{"compound": "Hf2PdAl3", "space_group": "P63/mmc", "method": "r2SCAN", "near-Fermi-level density of states (DOS, window half-width ≈ 0.4 eV) [states/eV per atom]": 0.736}
{"compound": "tetragonal HfNbAu intermetallic", "space_group": "P4/nmm", "method": "WC", "near-Fermi-level density of states (DOS, window half-width ≈ 0.4 eV) [states/eV per atom]": 0.778}
{"compound": "triclinic V₂Pt₃Se₅Te₅", "space_group": "P1", "method": "rVV10", "near-Fermi-level density of states (DOS, window half-width ≈ 0.4 eV) [states/eV per atom]": 0.509, "spin polarisation near the Fermi level [%]": 37.27, "largest atomic spin magnetic moment [Bohr magnetons]": 1.147}
{"compound": "tetragonal Zr₈Cu₂FeNi intermetallic", "space_group": "P422", "method": "LDA", "near-Fermi-level density of states (DOS, window half-width ≈ 0.4 eV) [states/eV per atom]": 1.153, "max. Γ phonon freq. (computed cell) [cm^-1]": 235.0, "Zr₄CuNi–Zr₄CuFe mixing energy (I422 endmembers as reference) [meV/atom]": -0.489}
{"compound": "Ni2In-type Zr₂Al", "method": "HSE06", "near-Fermi-level density of states (DOS, window half-width ≈ 0.4 eV) [states/eV per atom]": 0.709, "shear modulus (VRH average) [GPa]": 60.65, "E_Hill [GPa]": 153.5, "elastic constant C11 [GPa]": 190.6, "elastic constant C12 [GPa]": 98.87, "elastic constant C13 [GPa]": 51.08}
{"compound": "hexagonal Pt₂Ni₃Cu₅ intermetallic", "space_group": "P6̄m2", "method": "v2-sregTM", "near-Fermi-level density of states (DOS, window half-width ≈ 0.4 eV) [states/eV per atom]": 0.972}
{"compound": "Sc10Sb3Te3", "space_group": "P-62m", "system": "Bi substituting for Sc (next to 3 Sb, 2 Sc and 3 Te), 1 in 20", "method": "HSE06", "near-Fermi-level density of states (DOS, window half-width ≈ 0.4 eV) [states/eV per atom]": 0.573}
{"compound": "triclinic ZrSnSe₄ (zirconium tin selenide)", "space_group": "P1̄", "method": "optB86b-vdW", "near-Fermi-level density of states (DOS, window half-width ≈ 0.4 eV) [states/eV per atom]": 0.318}
{"compound": "orthorhombic Nb₃MoN₄ (niobium molybdenum nitride)", "space_group": "Amm2", "system": "C on the N site (next to 1 Mo and 5 Nb), doped with 8.33% carbon", "method": "PBEsol", "near-Fermi-level density of states (DOS, window half-width ≈ 0.4 eV) [states/eV per atom]": 0.206}
{"compound": "cubic TiCoNiCu intermetallic", "space_group": "F4̄3m", "method": "PBEsol", "near-Fermi-level density of states (DOS, window half-width ≈ 0.4 eV) [states/eV per atom]": 0.613}
{"compound": "trigonal W₂TiSiC₄", "space_group": "P3m1", "system": "Ge on the C site (next to 4 W), site fraction 1/16", "method": "SG4", "remark": "doubtful: the average over energy may be far from the value at the Fermi level itself, and can even change the other way", "near-Fermi-level density of states (DOS, window half-width ≈ 0.4 eV) [states/eV per atom]": 0.466}
{"compound": "tetragonal ordered LaRh₂Ge₁.₅Si₀.₅", "space_group": "P4̄m2", "system": "Au on the Rh site (site 1 of 3), site fraction 1/16", "method": "r2SCAN", "near-Fermi-level density of states (DOS, window half-width ≈ 0.4 eV) [states/eV per atom]": 0.597}